DFT results

crystal	system	method	remark	result
bare Mo(110)	surface Mo atom (bonded to 10 Mo, and to O of the adsorbate; level with the adsorbate-free surface's top heavy atom; one of 3 alike) beside intact adsorbed EtCOOH, coverage 0.89 per nm²	RPBE ΔSCF on r2SCAN+rVV10 geometries	its lab check passed, but had no case like this	core-level Mo 3d5/2 binding energy (from the Fermi level, calibrated to one measured line) 227.83 eV; core-level Mo 3d5/2 binding-energy shift (relative to the substrate's own line) -0.07 eV
Si(100)-(2×1):H with H–Si–Si–H dimers	Mo atom (in ClMoO2; bonded to 2 O and Cl, and to Si of the surface) of the adsorbed product of the step Si-H* + MoO2Cl2 → Si-MoO2Cl* + HCl, coverage 0.85 per nm²	PBEsol ΔSCF on r2SCAN+rVV10 geometries	its lab check passed, but had no case like this; its calibration, in a metal, may not carry over; the product may have lower forms; less sure, as electrons probably drifted into a level that the hole pulls down; functionals disagree widely; less sure for a transition metal in a compound	core-level Mo 3d5/2 binding energy (from the vacuum level of the adsorbate-free surface, calibrated to one measured line) 235.01 eV